Task: estimate the HSE result for CaIn2TiO6 (R3).
Answer: calculated maximum gap around the Fermi energy 4.308 eV and calculated energy separation between the highest filled and lowest empty states 4.308 eV

Q: What does r²SCAN give for niobium(III) oxide (Nb2O3) (R-3)?
A: The ΔE_f is -2.64 eV per atom.

Task: estimate the DFT-LDA result for TaMo3S6Se2 (P-6m2).
Answer: electronic density of states near the Fermi level (within about 0.4 eV) 0.211 states/eV per atom

Q: What does HSE12s give for a (1 0 0)-oriented CrRh2Co surface (I4/mmm) (7.4 Å thick)?
A: The electronic density of states near the Fermi level (within about 0.2 eV) is 0.385 states/eV per atom, the spin polarisation near the Fermi level is 31.00 % and the largest atomic spin magnetic moment is 3.869 μB.

Q: What does GGA-PBEsol give for Ca_W in triclinic copper tungstate (site fraction 1/4) (remark: not the ground state)?
A: The substitution energy is 4.23 eV.

Q: What does GGA-PBEsol give for NbRu3Co2Al4 (P4mm)?
A: The lattice parameter a is 2.996 Å, the length of lattice vector c is 14.54 Å, the crystal density is 7.909 g/cm^3, the mean nearest-neighbour distance is 2.550 Å and the separation of the closest pair of atoms is 2.529 Å.

Q: What does HISS give for a (11-20)-oriented SnGe4Se4Te surface (R3m) (6.0 Å thick)?
A: The calculated E_g is 1.24 eV.

Q: What does GGA-PBEsol give for a (0 0 1)-oriented RuBiO4 surface (P2_1/c) (7.3 Å thick)?
A: The surface formation energy is 0.65 J/m2.